Within PBEsol, the band of the symmetric C-H stretch of CH3 bonded to Si (2 modes per cell) at the reacting site after the step O-H* + SiMe3(OMe) → O-SiMe2(OMe)* + CH4 on amorphous SiO$_2$ surface with 4.1 OH groups per nm² (cell covering 1.5 square nanometres) (remark: one small patch, and a learned potential made the glass; the product may have lower forms) is found to have an average length of the stretching bonds of 1.103 Å.
The band of the Ge-H stretch of GeH2 bonded to Ge and Si (2 modes per cell) at the reacting site after the step Ge2H6(g) → Ge2H5* + H* (at two bonded surface atoms (bare Si and bare Si)) on otherwise hydrogen-terminated Si(110) surface (cell covering 1.3 square nanometres) was studied in PBEsol (remark: the product may have lower forms), where its average length of the stretching bonds equals 1.540 Å.
The band of the Hf-O stretch of O bonded to Hf and Mo (mixed with the Mo-O stretch of O bonded to three Hf and Mo; Hf-O stretch of O bonded to two Hf and Mo; one mode per cell) at the reacting site after the step MoO2Cl2 → MoO2Cl* + Cl* on bare (-111) surface of monoclinic HfO$_2$ (cell covering 1.3 square nanometres) was studied in rev-vdW-DF2 (remark: the product may have lower forms), where its average length of the stretching bonds equals 2.299 Å.
The band of the antisymmetric N-H stretch of weakly hydrogen-bonded NH2 bonded to Si (one mode per cell) at the reacting site before the step N-H* + SiCl4 → N-SiCl3* + HCl on β-Si$_3$N$_4$(0001) (NH$_2$: 6.0 nm⁻², NH: 6.0 nm⁻²) (cell covering 1.5 square nanometres) was studied in r2SCAN+rVV10, where its average length of the stretching bonds equals 1.011 Å, its bond-parallel Cartesian force constant k$_∥$ between the two bonded atoms equals 41.9 eV/Å² and its d$_{HB}$(H···N) equals 2.24 Å.
The band of the symmetric Ru-O stretch of O bonded to three Ru and Ti (the higher in wavenumber of 2 such; one mode per cell) at the reacting site after the step TiCl4 → TiCl3* + Cl* on Ru(0001) with hcp-site O at one-quarter-monolayer coverage in a (2×2) arrangement (cell covering 1.0 square nanometres) was studied in PBEsol (remark: the product may have lower forms), where its average length of the stretching bonds equals 2.158 Å.
The band of the Zr-Cl stretch of Cl bonded to Zr (one mode per cell) at the reacting site after the step O-ZrCl3* + H2O → O-ZrCl2(OH)* + HCl (earlier: ZrCl4 binds at O-H and loses Cl as HCl) on amorphous InGaZnO$_4$ surface with 6.9 OH groups per nm² (cell covering 1.2 square nanometres) was studied in rev-vdW-DF2 (remark: one small patch, and a learned potential made the glass; other bonds also changed, which the equation doesn't show; the product may have lower forms), where its average length of the stretching bonds equals 2.366 Å.
Within r2SCAN+rVV10, the band of the Ir-Si stretch of Si bonded to three C and Ir (mixed with the skeletal bend at Si bonded to three C and Ir; one mode per cell) at the reacting site before the step Cl* + SiMe3* → SiMe3Cl (earlier: SiMe3Cl dissociates at its bond to Cl) on bare iridium (111) substrate (cell covering 1.0 square nanometres) is found to have an average length of the stretching bonds of 2.411 Å, a bond-parallel Cartesian force constant k$_∥$ between the two bonded atoms of 5.5 eV/Å² and a relative contribution of the named vibration to the band of 52 %.